Simulation summary

Calculations on SrPd3 (Pm-3m) with PBE yield a theoretical density of 8.82 g/cm³, an energy above the lowest-energy combination of other phases of 155 meV per atom, a cohesive energy per atom of 3.54 eV per atom and a total DOS at the Fermi energy of 0.81 per eV per atom. Calculations on CaAlSiN3 (Cc) with r2SCAN yield a theoretical density of 3.25 g/cm³, an energy above the lowest-energy combination of other phases of -27 meV per atom and a cohesive energy per atom of 5.65 eV per atom. In experiments on CaAlSiN3 (Cmc21), the density is 3.26 g/cm³ (Eu2+-activated phosphor). Calculations on NaHgPO4 (Cmcm) with r2SCAN yield a theoretical density of 5.95 g/cm³, an energy above the lowest-energy combination of other phases of -29 meV per atom and a cohesive energy per atom of 4.22 eV per atom. With r2SCAN, we obtain for BaCo2Al9 (P6/mmm) a theoretical density of 3.89 g/cm³, an energy above the lowest-energy combination of other phases of -61 meV per atom, a cohesive energy per atom of 4.07 eV per atom and a total DOS at the Fermi energy of 0.13 per eV per atom. Calculations on Th2UAl4 (Immm) with r2SCAN yield a theoretical density of 7.61 g/cm³, an energy above the lowest-energy combination of other phases of 185 meV per atom, a cohesive energy per atom of 4.77 eV per atom and a total DOS at the Fermi energy of 0.62 per eV per atom. With r2SCAN+rVV10, we obtain for BiPtI (P-3m1) a theoretical density of 10.25 g/cm³, an energy above the lowest-energy combination of other phases of 107 meV per atom, a cohesive energy per atom of 3.61 eV per atom and a total DOS at the Fermi energy of 0.32 per eV per atom. With r2SCAN, we obtain for SrLaAl4 (P6/mmm) a theoretical density of 3.42 g/cm³, an energy above the lowest-energy combination of other phases of 22 meV per atom, a cohesive energy per atom of 3.75 eV per atom and a total DOS at the Fermi energy of 0.35 per eV per atom. With r2SCAN, we obtain for Ti3C2P2 (P-3m1) a theoretical density of 4.34 g/cm³, an energy above the lowest-energy combination of other phases of 189 meV per atom, a cohesive energy per atom of 5.99 eV per atom and a total DOS at the Fermi energy of 0.31 per eV per atom. With r2SCAN, we obtain for Heusler Cu2ZrAl (Fm-3m) a theoretical density of 6.82 g/cm³, an energy above the lowest-energy combination of other phases of 3 meV per atom, a cohesive energy per atom of 4.66 eV per atom and a total DOS at the Fermi energy of 0.30 per eV per atom. Calculations on Ni3Al2Si (Cmcm) with r2SCAN yield a theoretical density of 6.30 g/cm³, an energy above the lowest-energy combination of other phases of 22 meV per atom, a cohesive energy per atom of 4.89 eV per atom and a total DOS at the Fermi energy of 0.30 per eV per atom. Calculations on SmPaO4 (P4/mmm) with r2SCAN yield a theoretical density of 9.24 g/cm³ and an energy above the lowest-energy combination of other phases of 16 meV per atom. With r2SCAN+U, we obtain for AcCoO3 (Pm-3m) a theoretical density of 9.18 g/cm³ and an energy above the lowest-energy combination of other phases of 5 meV per atom. Calculations on NaAu(IO3)4 (C2) with r2SCAN yield a theoretical density of 5.28 g/cm³, an energy above the lowest-energy combination of other phases of 15 meV per atom and a cohesive energy per atom of 2.85 eV per atom. Calculations on thallous arsenate (P63) with r2SCAN yield a theoretical density of 7.26 g/cm³ and a cohesive energy per atom of 3.75 eV per atom. With r2SCAN, we obtain for Al2(CN2)3 (C2/m) a theoretical density of 2.48 g/cm³, an energy above the lowest-energy combination of other phases of 96 meV per atom and a cohesive energy per atom of 5.84 eV per atom. With PBE, we obtain for CrB-type ThIr a theoretical density of 14.91 g/cm³, an energy above the lowest-energy combination of other phases of -157 meV per atom, a cohesive energy per atom of 7.81 eV per atom and a total DOS at the Fermi energy of 0.64 per eV per atom. Calculations on neodymium(III) phosphate (P21/c) with r2SCAN yield a theoretical density of 5.39 g/cm³ and an energy above the lowest-energy combination of other phases of -174 meV per atom. Experiment gives it a density of 5.43 g/cm³ (monazite, natural mineral, calculated from cell). With r2SCAN, we obtain for CsTh3Sb4 (R-3m) a theoretical density of 7.29 g/cm³, an energy above the lowest-energy combination of other phases of 14 meV per atom, a cohesive energy per atom of 4.58 eV per atom and a total DOS at the Fermi energy of 0.33 per eV per atom. With r2SCAN, we obtain for Th3P4-type trihafnium tetranitride a theoretical density of 13.02 g/cm³, an energy above the lowest-energy combination of other phases of 87 meV per atom and a cohesive energy per atom of 7.25 eV per atom. As measured, it has a density of 13.06 g/cm³ (cubic (c-Hf3N4)). With r2SCAN, we obtain for brannerite-type magnesium metavanadate a theoretical density of 3.65 g/cm³, an energy above the lowest-energy combination of other phases of 13 meV per atom and a cohesive energy per atom of 5.78 eV per atom. Calculations on PdHf2Te2 (I4/mmm) with r2SCAN yield a theoretical density of 9.91 g/cm³, an energy above the lowest-energy combination of other phases of 215 meV per atom, a cohesive energy per atom of 4.93 eV per atom and a total DOS at the Fermi energy of 0.53 per eV per atom. Calculations on K2Na2WO5 (C2/c) with r2SCAN yield a theoretical density of 3.93 g/cm³, an energy above the lowest-energy combination of other phases of 19 meV per atom and a cohesive energy per atom of 4.74 eV per atom. Calculations on KVO2(OH)2 (P212121) with r2SCAN yield a theoretical density of 2.42 g/cm³, an energy above the lowest-energy combination of other phases of 29 meV per atom and a cohesive energy per atom of 4.65 eV per atom. Calculations on SrThIr (Cmcm) with r2SCAN+rVV10 yield a theoretical density of 8.83 g/cm³, a cohesive energy per atom of 5.88 eV per atom and a total DOS at the Fermi energy of 0.704 per eV per atom.